{"compound": "CdSc2Se4", "system": "sheet, on the lattice of MgSc2Se4", "method": "PBEsol", "mean nearest-neighbour distance [Å]": 2.543, "height difference Δz between the highest and lowest atoms [Å]": 9.972, "average distance from the Cd site to its 6 nearest neighbors [Å]": 2.784}